First-principles data

CH2CH(ads) → CH2C(ads) + H(ads) on Al-terminated Al3Ti(110) was studied in r2SCAN+rVV10//rev-vdW-DF2 (remark: the same calculation in rev-vdW-DF2 missed its lab check), where its activation barrier from the adsorbed reactant equals 0.50 eV.
Within DD-r2SCAN, C on N's site next to Ti on Al's site in wurtzite AlN (space group P63mc) (in its lowest form at each charge) (remark: not checked against measurements) is found to have a relaxation volume (charge 0) of 5.9 Å³, a slope of the formation energy with tensile biaxial strain in the (001) plane (charge 0) of -190 meV/% and a slope of the formation energy with tensile strain under uniaxial stress along [100] (charge 0) of -67 meV/%.
one In interstitial in FSG (SiOF) with 7% F (+3 charge state, Fermi level at the middle of the gap, averaged over supercells using the most stable site in each) was studied in DD-PBE0 on r2SCAN geometries (remark: not checked against measurements; the glass is a bond-switching model), where its solution energy (against a free In atom) equals 3.34 eV.
Within HSE06, Ta substituting for Hf in monoclinic HfO2 (minimum-energy configuration at every charge state) (remark: the supercell may bias an open shell's anisotropy; not checked against measurements) is found to have a change in formation energy at a hydrostatic volume change of -1.5% (charge -1, Fermi level at the valence band top) of 38 meV, a change in formation energy at a hydrostatic volume change of +1.5% (charge -1, Fermi level at the valence band top) of -15 meV, a change in formation energy at -2% biaxial strain in the (001) plane (charge -1, Fermi level at the valence band top) of 69 meV, a change in formation energy at +2% biaxial strain in the (001) plane (charge -1, Fermi level at the valence band top) of -82 meV, a change in formation energy at -1% strain under uniaxial stress along [100] (charge -1, Fermi level at the valence band top) of 52 meV and a change in formation energy at +1% strain under uniaxial stress along [100] (charge -1, Fermi level at the valence band top) of -51 meV.
Bis(tert-butylimido)bis(dimethylamido)molybdenum adsorbed on a full inhibitor layer of pyridine (bound by pyridine → C5H4N* + ½ H2; 4.7 per nm²), less one molecule per cell, on clean (110) surface of tungsten (lateral cell area: 1.48 nm²) was studied in r2SCAN+rVV10, where its shortest distance from the molecule's Mo to an inhibitor's H equals 3.21 Å, its height of the precursor's Mo above the undisturbed layer's top heavy atom equals 3.7 Å and its net Bader charge of the adsorbed molecule equals 0.00 e.
Within transition-state theory on HSE06-D3(BJ)//r2SCAN+rVV10, the reaction Si-H* + EtOH → Si-OEt* + H2 (EtOH = ethanol) on Si(100)-(2×1):H with one H per dimer atom (1.18 nm² slab cell, gas phase at 10 Pa) (remark: r2SCAN+rVV10 missed its lab check on sticking probabilities; with estimated vibrations) is found to have a log10 of the net rate per site in s⁻¹, ignoring competing reactions (150 °C) of -12.5, a log10 of the net rate per site in s⁻¹, ignoring competing reactions (250 °C) of -10.0, a log10 of the net rate per site in s⁻¹, ignoring competing reactions (350 °C) of -8.3 and a log10 of the net rate per site in s⁻¹, ignoring competing reactions (450 °C) of -7.0.
gaseous OsS (name: osmium monosulfide) was studied in ωB97M-V//ωB97X-D3(BJ) (remark: the triplet is spin-contaminated, so the true gap may differ much), where its electronic energy of the triplet relative to the quintet equals 0.47 eV.
the reaction Cu(acac)2* → Cu(acac)* + acac* on Al-terminated θ-CuAl2(001) precovered with 2.7 C2H5 per nm² (1.83 nm² cell, acac: acetylacetonate) was studied in harmonic transition-state theory on r2SCAN+rVV10//rev-vdW-DF2 (remark: the same calculation in rev-vdW-DF2 missed its lab check on clean surfaces' barriers; the saddle has no imaginary mode on a rigid slab; the surface itself rearranges; may be too fast, as any rise to the separated fragments isn't counted), where its log10 of the reaction probability per collision from the gas (300 °C, if the layer doesn't block it) equals 0.0.